Simulation summary

ωB97M-V/SMD//B3LYP-D4 gives the wet-etch scission of the Si-O linkage of the low-k or silane-monolayer model cluster Si((CH₂)₃NH₂)(OH)₂-OSiH₃ by H₃PO₄ (3 added explicit waters, c(etchant) = 1 mol/L, along the associative path) (remark: this method missed its lab check; in ωB97M-V/SMD it lies below a neighboring minimum, so is no barrier from that side) a ΔG‡(TS1) vs. separated reactants (Si–O formation, 25 °C) of 9.2 kJ/mol.
rev-vdW-DF2 predicts that an ordered monolayer of the phosphonic acid C4H11O3P (R-PO(OH)2 → RPO3H* + H*, R = butyl, H* on a surface anion) on clean rutile SnO₂(110) (molecular coverage 4.66 nm⁻², 2 per periodic cell) (remark: sensitive to the slab's thickness; not every molecule is bonded to the surface; protons moved, so the layer isn't quite the equation's product) has a number of tail bonds in the gauche conformation of 0 per cell, an average number of bonds anchoring the adsorbate to the surface of 1 per molecule and a mean molecule–substrate oxygen–tin bond distance of 2.12 Å.
LAK on r2SCAN geometries predicts that an O atom (bonded to 3 Ga at 1.87 to 1.93 Å) in In-Ga-O in the amorphous phase (In:Ga at. ratio 1:2) (defect-free, melt-quenched sample 4) (remark: such values missed their lab check; a learned potential made the glass) has a nuclear quadrupole coupling constant C_Q of ¹⁷O of 4.62 MHz.
DD-r2SCAN gives Ru on Ti's site in tetragonal SrTiO3 in I4/mcm (net spin 2 μB at charge +2 and 3 μB at charge +1) (remark: a lower electronic state was found; depends on the cell's size; may include a distortion of the host itself; such values missed their lab check) a Franck–Condon relaxation energy in charge state +2 after a vertical transition from charge state +1 of 0.75 eV, a Huang–Rhys factor in charge state +2, starting from the geometry of charge state +1 of 14, an effective mode energy in charge state +2, one-dimensional +2/+1 configuration coordinate of 41 meV, a Franck–Condon relaxation energy in charge state +1 after a vertical transition from charge state +2 of 0.82 eV, a Huang–Rhys factor in charge state +1, starting from the geometry of charge state +2 of 15 and an effective mode energy in charge state +1, one-dimensional +2/+1 configuration coordinate of 43 meV.